[r²SCAN+rVV10//rev-vdW-DF2] C adatom overlayer on Ru(10-15), in-plane cell area 1.35 nm²: mean formation energy per adsorbate (0.7 per nm², against CH4(g) and H2(g)) = 1.09 eV, mean formation energy per adsorbate (3.0 per nm², against CH4(g) and H2(g)) = 1.20 eV
[optB88-vdW//rev-vdW-DF2] overlayer of Ti atoms on C49-TiSi2(021) (Si termination, a < c < b), in-plane cell area 1.36 nm² (remark: not checked against measurements; lies above a mixture of thinner and denser layers in rev-vdW-DF2): mean formation energy per adsorbate (8.8 per nm², against Ti(s)) = -0.01 eV
[r²SCAN+rVV10//rev-vdW-DF2] OH* on Co/Si-terminated CoSi2(110), in-plane cell area 1.21 nm² (remark: not checked against measurements; lies above a mixture of thinner and denser layers in rev-vdW-DF2): mean formation energy per adsorbate (4.9 per nm², against H2O(g) and H2(g)) = -1.10 eV, mean formation energy per adsorbate (6.6 per nm², against H2O(g) and H2(g)) = -1.07 eV
[rev-vdW-DF2] atomic bromine adsorbed as a layer on Si-terminated tetragonal MoSi2(112), in-plane cell area 1.24 nm² (remark: not checked against measurements; the surface itself rearranges): mean formation energy per adsorbate (6.5 per nm², against Br2(g)) = -1.70 eV, mean formation energy per adsorbate (8.1 per nm², against Br2(g)) = -1.55 eV, mean formation energy per adsorbate (9.7 per nm², against Br2(g)) = -1.34 eV